When CdSe (space group Fm-3m) is calculated with MS2 (remark: doubtful: it includes the strain energy of another functional's geometry), the energy relative to the wurtzite structure is 97.64 meV/atom.